Calculated properties

crystal & symmetry & system & theory & remark & result \\
\hline
AuSbO2 & R-3m & -2% biaxial strain in the (0001) plane & MACE-MPA-0 (machine-learned potential) & - & energy relative to the unstrained cell 4.118 meV/atom; mean in-plane stress, positive in tension -1.936 GPa \\
β-molybdenum disilicide & - & +1.6% biaxial strain in the (10-10) plane & BEEF-vdW & - & energy relative to the unstrained cell 9.896 meV/atom; mean in-plane stress, positive in tension 7.364 GPa \\
In3AlNAs3 & P3m1 & +2.4% biaxial strain in the (0001) plane & r²SCAN+SOC & - & energy relative to the unstrained cell 11.37 meV/atom; mean in-plane stress, positive in tension 3.067 GPa \\
SrSbVO5 & P-1 & -3% biaxial strain in the (100) plane & SevenNet-0 (machine-learned potential) & - & energy relative to the unstrained cell 5.622 meV/atom; mean in-plane stress, positive in tension -1.964 GPa \\
rhombohedral AsP$_3$ & #160 & -1.5% biaxial strain in the (0001) plane & r²SCAN+D3(BJ) & doubtful & energy relative to the unstrained cell -6.147 meV/atom \\
cubic BaBiNaO$_6$Ti & #216 & +1% biaxial strain in the (001) plane, other dimensions held & r²SCAN & - & energy relative to the unstrained cell 2.642 meV/atom; mean in-plane stress, positive in tension 3.529 GPa \\
σ-Ta2Al & P42/mnm & +0.5% uniaxial strain along [100] & PET-MAD-S 1.6 (machine-learned potential) & - & energy relative to the unstrained cell 0.337 meV/atom; uniaxial stress, positive in tension 1.278 GPa \\
orthorhombic CoNi$_3$Si$_8$ & #65 & +2.25% biaxial strain in the (010) plane & SevenNet-l3i5 (machine-learned potential) & - & energy relative to the unstrained cell 4.158 meV/atom; mean in-plane stress, positive in tension 2.338 GPa \\
SnClI & Pnma & -1% uniaxial strain along [010] & r²SCAN+rVV10 & - & energy relative to the unstrained cell 0.324 meV/atom; uniaxial stress, positive in tension -0.303 GPa \\
β-cristobalite silica & #122 & +2.4% biaxial strain in the (100) plane & BKS (force field) & doubtful & energy relative to the unstrained cell 16.66 meV/atom; mean in-plane stress, positive in tension 6.562 GPa \\
trigonal ordered ZrS$_{0.5}$Se$_{1.25}$Te$_{0.25}$ & #156 & +1.5% biaxial strain in the (0001) plane & rev-vdW-DF2 & - & energy relative to the unstrained cell 3.661 meV/atom; mean in-plane stress, positive in tension 1.657 GPa \\
rhombohedral Cu$_6$F$_8$Sr & #148 & +0.75% biaxial strain in the (0001) plane & GGA-PBEsol & - & energy relative to the unstrained cell 0.135 meV/atom; mean in-plane stress, positive in tension 0.516 GPa \\
rhombohedral Cd$_5$Se$_3$Te$_4$Zn$_2$ & #160 & +2.25% shear strain between [1-100] and [11-20] & GGA-PBEsol & - & energy relative to the unstrained cell 0.915 meV/atom; shear stress 0.433 GPa \\
ilmenite-type calcium stannate & - & -1.5% biaxial strain in the (0001) plane & GGA-PBEsol & - & energy relative to the unstrained cell 5.871 meV/atom; mean in-plane stress, positive in tension -4.491 GPa \\
rhombohedral ordered Zr$_{0.5}$Ti$_{0.5}$SeHBr & #160 & -0.75% biaxial strain in the (0001) plane & PET-OMat-S+D3(BJ) (machine-learned potential) & - & energy relative to the unstrained cell 1.238 meV/atom; mean in-plane stress, positive in tension -1.533 GPa \\
hexagonal Br$_3$RbV & #194 & +1.5% uniaxial strain along [1-100] & MACE-MPA-0 (machine-learned potential) & - & energy relative to the unstrained cell 0.520 meV/atom; uniaxial stress, positive in tension 0.331 GPa \\